MgFe2 [No. 227], neutral missing iron atom, Mg-rich environment, 24 atoms per supercell by PBEsol -> E_form 1.77 eV
Sr2AuN [No. 11], (110)-oriented surface, d_slab = 8.9 Å by HSE06 -> calculated band-gap energy 0.43 eV
Y2CS [P63/mmc], (11-20) surface, 5.5 Å film by HSE06 -> calculated band-gap energy 0.89 eV
Sr2Pd4InAs3 [No. 21] by r2SCAN -> near-Fermi-level density of states (DOS, window half-width ≈ 0.4 eV) 0.512 states/eV per atom
Cd5S3Se2 [No. 8], arsenic on the sulfur site (site 1 of 2), 1-in-9 replacement by PBEsol -> calculated largest energy gap near the Fermi level 0.494 eV, calculated HOMO-LUMO gap 0.000 eV
LaGaSe2 [Pm], Te substituting for Se (next to 1 Ga), 4.17% Te by HSE06 -> unit-cell parameter a 4.225 Å, b-axis length 4.277 Å, cell length c 5.886 Å, mean distance between the dopant and the closest atom 2.628 Å, ΔV/V (per-atom volumes) 0.960 %
Heusler TiCo2Al [No. 225], germanium on the aluminum site, 1-in-8 replacement by PBEsol -> energy of substitution 0.25 eV
ScTaN2 [No. 194] by PBEsol -> cell volume per atom 10.6 Å³/atom
Zr3Te [No. 123], (110)-oriented surface, d_slab = 5.2 Å by SCAN+rVV10 (remark: doubtful: it includes the strain energy of another functional's geometry) -> surface formation energy 1.40 J/m^2
Ba6O5F [No. 12], chlorine on the oxygen site (site 3 of 3), 1-in-15 replacement by PBEsol -> near-Fermi-level density of states (DOS, window half-width ≈ 0.4 eV) 0.214 states/eV per atom
HfZr5O6 [P-62m] by optB86b-vdW (remark: doubtful: it includes the strain energy of another functional's geometry) -> mixing enthalpy with respect to P-62m ZrO and P-62m HfO -3.887 meV per atom
Sc5SiS4 [No. 87] by r2SCAN -> near-Fermi-level density of states (DOS, window half-width ≈ 0.4 eV) 0.422 states/eV per atom
CrTeBr [P-1] by HISS -> calculated band-gap energy 0.97 eV
BaIr8P4 [P-1], S substituting for P, 1 in 8 by r2SCAN -> unit-cell parameter a 3.959 Å, b-axis length 7.586 Å, cell length c 7.634 Å, avg. dopant–NN distance (5 neighbors) 2.346 Å, ΔV/V (per-atom volumes) 0.025 %
InAl2NP2 [No. 119], (100)-oriented surface, d_slab = 9.4 Å by TASK -> CBM depth below vacuum 3.53 eV
SrPt2CuSi2 [No. 164] by PBEsol (remark: doubtful: it relaxed to a cell whose proportions differ from the given one's by over 8%) -> near-Fermi-level density of states (DOS, window half-width ≈ 0.4 eV) 0.351 states/eV per atom
Sc3TiIr4 [No. 123], (110)-oriented surface, d_slab = 4.4 Å by BLYP (remark: doubtful: it includes the strain energy of another functional's geometry) -> surface formation energy 1.38 J/m^2
CaMnNiP2 [I-4m2], neutral P vacancy, 25-atom cell, from the pure elements by PBEsol -> E_form 3.31 eV
ZrMo2ReS8 [No. 25], iron on the molybdenum site (site 2 of 2), 1-in-4 replacement by r2SCAN+D3(BJ) -> near-Fermi-level density of states (DOS, window half-width ≈ 0.4 eV) 0.339 states/eV per atom
AgBC4N4 [P-43m] by GW (G0W0@r2SCAN) -> median ħω of optical transitions 11.44 eV
TiFe2Co5 [No. 139] by PBEsol -> near-Fermi-level density of states (DOS, window half-width ≈ 0.2 eV) 0.872 states/eV per atom, spin polarization P close to the Fermi level -77.62 %, Voigt–Reuss–Hill shear modulus 74.40 GPa, aggregate Young's modulus Y (VRH) 200.7 GPa, C11 342.5 GPa, C12 109.5 GPa
BaSr4Ca8 [No. 12], (001)-oriented surface, d_slab = 16.4 Å by PBEsol -> near-Fermi-level density of states (DOS, window half-width ≈ 0.2 eV) 1.265 states/eV per atom
Fe2Co5Si [No. 55] by r2SCAN -> net magnetization 1.65 μB per atom
LiLuSTe [No. 156] by r2SCAN -> unit-cell parameter a 4.132 Å, cell length c 6.921 Å
Cr2Fe5 [No. 139] by PET-OMat-S (machine-learned potential) -> C44 66.84 GPa, ν (Hill average) 0.288, aggregate compressional wave velocity VP 5.703 km s⁻¹, polycrystalline transverse sound velocity 3.110 km s⁻¹, elastic Debye temperature θD 458.6 K
ZrV2O7 [No. 205], antimony on the zirconium site, 1-in-4 replacement by r2SCAN -> unit-cell parameter a 8.863 Å, avg. dopant–NN distance (6 neighbors) 2.008 Å, ΔV/V (per-atom volumes) -1.697 %
Ti2NSb [No. 194] by LDA (remark: doubtful: it includes the strain energy of another functional's geometry) -> E_form -1.35 eV per atom
TiMoSe2Te2 [No. 12] by vdW-DF (remark: doubtful: it includes the strain energy of another functional's geometry) -> E_form -0.53 eV per atom
BaIr2In9 [No. 191] by vdW-DF-cx -> near-Fermi-level density of states (DOS, window half-width ≈ 0.4 eV) 0.269 states/eV per atom
Sr2Ca2SiGe3N4 [Pm] by r2SCAN -> cell volume per atom 17.0 Å³/atom
CsNbP2O8 [C2/m], neutral H interstitial, 36-atom cell by DD-PBE0 (remark: doubtful: a hybrid seldom loses a moment, so this one has probably kept a false state from its start) -> calculated largest energy gap near the Fermi level 4.708 eV, calculated HOMO-LUMO gap 0.000 eV, total spin moment per cell 0.000 Bohr magnetons, highest spin moment of any atom 0.256 Bohr magnetons
YAu8Al4 [No. 2], neutral antisite gold on the aluminum sublattice, simulation box of 26 atoms by r2SCAN -> average outward relaxation of the first-neighbor shell around the defect 0.069 Å, greatest distance moved by any host atom 0.147 Å